Computed values

| Formula | Symmetry | Method | Result |
|---|---|---|---|
| RbTl2MnBr6 | P1 | r²SCAN+U+rVV10 | heat of formation -1.11 eV/atom |
| SrCaAg2 | Amm2 | DFT (r2SCAN) | calculated electronic band gap 0.00 eV |
| Na2ZnAlF7 | Imma | r²SCAN shifted to the HSE06 gap | photon energy hν at the 1 per micron onset of direct absorption 8.68 eV; calculated excess of the optical onset over the energy gap 1.31 eV; photon energy hν at the 10 per micron onset of direct absorption 9.47 eV; coefficient of direct absorption for 589 nm light 0.00 per μm; theoretical maximum power conversion efficiency of a 0.5 μm thick solar cell from direct absorption 0.0 % |
| PdAsS | Pbcn | r²SCAN + SOC | magnitude of the valence-band spin splitting 0.00 meV; linear-in-k valence-band spin-splitting parameter 0.00 eV Å; conduction-band spin splitting 0.00 meV; spin-splitting strength α in the conduction band 0.00 eV Å |
| SrBi4Fe4TiO15 | Cm | hybrid DFT (HSE06) | calculated electronic band gap 3.54 eV |
| NaBi2SbO6 | R3 | r²SCAN shifted to the HSE06 gap + SOC | n_⊥c (λ = 589 nm) 2.37; refractive index along the c axis at 589 nm 2.29 |
| RbKSiSe3 | C2/m | r²SCAN+rVV10 | principal EFG component V_zz at the Rb site 2.80 ×10²¹ V/m²; electric field gradient asymmetry η at the rubidium nucleus 0.01; unsigned quadrupole coupling constant (QCC) of Rb 9.04 MHz; highest ν_NQR(Rb) 4.52 MHz; principal EFG component V_zz at the K site 0.91 ×10²¹ V/m²; electric field gradient asymmetry η at the potassium nucleus 0.71 |
| Eu(H2PO4)2·H2O | P-1 | r²SCAN+rVV10 shifted to the HSE06 gap | calculated excess of the optical onset over the energy gap 2.11 eV; photon energy hν at the 10 per micron onset of direct absorption 10.35 eV; coefficient of direct absorption for 589 nm light 0.00 per μm; theoretical maximum power conversion efficiency of a 0.5 μm thick solar cell from direct absorption 1.6 % |
| BaFeRuP2 | I-4m2 | hybrid DFT (HSE06) | calculated electronic band gap 0.00 eV |
| AgBiGe2Se6 | C2/c | r²SCAN+rVV10 | NN Ge–Se separation 2.36 Å; NN Ag–Se separation 2.60 Å; NN Bi–Se separation 2.90 Å |
| Y3MgRh8 | R3m | DFT (r2SCAN) | L* value 85; CIELAB a* 1; CIELAB yellow-blue coordinate b* 5; metric chroma C*_ab 5 |
| Rb3KTh2Te6 | C2/m | r²SCAN+rVV10 | V/N 40.9 A^3/atom |
| FeNi6Cu | P-6m2 | DFT (r2SCAN) | K_0 206 GPa |
| Cs2AgRhBr6 | Fm-3m | r²SCAN+rVV10 | mean Bader basin volume V_Bader of Cs 35.6 Å3; mean Bader basin volume V_Bader of Ag 18.5 Å3; mean Bader basin volume V_Bader of Rh 14.9 Å3; mean Bader basin volume V_Bader of Br 32.2 Å3 |
| Mg6PdPt | R-3m | DFT (r2SCAN) | V/N 17.6 A^3/atom |
| K2MgPt2O6 | C2/m | DFT (r2SCAN) | C46 12.1 GPa |